1. GaN (gallium mononitride), beryllium–aluminum defect pair (Be$_{\mathrm{Ga}}$–Al$_{\mathrm{Ga}}$), charge 0, spin 1/2, about Cs symmetry, nucleus: Ga with 4 N at 1.94 to 1.95 Å, 4.36 Å from the atom with the most spin, mean of 2 alike: HSE06 (remark: the isotropic part lacks core polarization) isotropic ⁶⁹Ga hyperfine coupling a -5.56 MHz, axial ⁶⁹Ga hyperfine coupling b (A∥ = a + 2b) 0.75 MHz